DFT results

Crystal, Symmetry, Theory, Magnetic moment [μB per atom]
ScAlSe₃, "R3m, No. 160", r2SCAN+rVV10, 0.00